Simulation summary

1. BiIO₂Pb (#63): HSE06 with spin-orbit coupling excess of the least direct gap over the band gap by HSE06 with spin-orbit coupling 0.28 eV, narrowing of HSE06's band gap by spin-orbit coupling 0.38 eV
2. BiLaO₆Ra₂ (#12): DFT (PBEsol) formation energy -2.39 eV per atom
3. WMoB (Cmcm), (010) surface: DFT (r2SCAN) surface energy 3.11 J/m²
4. InLuPt (#62): DFT (r2SCAN) net magnetic moment 0.00 μB per atom
5. Ba₉Dy₄Ga₂O₁₈ (#69): hybrid DFT (HSE06) density 6.68 g/cm³, energy above competing phases 65 meV/atom
6. Co₂ThZn₂ (#139): DFT (r2SCAN) net magnetic moment 0.00 μB per atom
7. KScSe₄Sr₂ (#65): hybrid DFT (HSE06) calculated band gap 2.61 eV
8. AuHfLiTe₃ (#11): DFT (r2SCAN) net magnetic moment 0.00 μB per atom
9. Be₃ClFH₄ (#1): hybrid DFT (HSE06) calculated band gap 6.96 eV
10. Pb3PO2F7 (Pm): hybrid DFT (HSE06) calculated band gap 5.80 eV
11. Br₄Cs₂H₂Si (#136): r2SCAN+rVV10 density 3.60 g/cm³, energy above competing phases 42 meV/atom, cohesive energy 3.02 eV/atom
12. GeYZn (#194): DFT (r2SCAN) volume 20.2 Å³ per atom